Simulation summary

Task: estimate the one-shot HSE06 on r2SCAN+rVV10 orbitals and geometries result for a freestanding HfO2 membrane with (101) faces and 8 cation layers, derived from the polar oIII polymorph (Pca2_1) (c-axis polarization, 5 H2O added to each side of the slab, in-plane cell area 36 Å²) (remark: not checked against measurements; it may have no barrier to the lower form; some molecules are loosely bound and turn easily; sensitive to the arrangement of H; only metastable; the k-mesh can miss a band edge).
Answer: IE (positive polar face) 5.79 eV, ionisation potential at the negatively polarised face 8.82 eV, depth of the conduction band minimum below the vacuum level of the positive polar face 1.18 eV, electron affinity of the negative polar surface 4.21 eV and calculated bandgap energy (counting any surface states) 4.6 eV

Task: estimate the HSE06 on r2SCAN+rVV10 geometries result for a freestanding Hf0.5Zr0.5O2 membrane with (001) faces and 4 cation layers, derived from the polar oIII polymorph (Pca2_1) (polarization axis c, Hf/Zr/Hf/Zr plane sequence, bare slab, positive and negative faces refer to the as-cut polarization) (remark: not checked against measurements; the film left that phase as it relaxed, and what it became depends on the search; the k-mesh can miss a band edge).
Answer: IE (positive polar face) 8.05 eV, ionisation potential at the negatively polarised face 8.05 eV, depth of the conduction band minimum below the vacuum level of the positive polar face 2.83 eV, electron affinity of the negative polar surface 2.84 eV and calculated bandgap energy (counting any surface states) 5.2 eV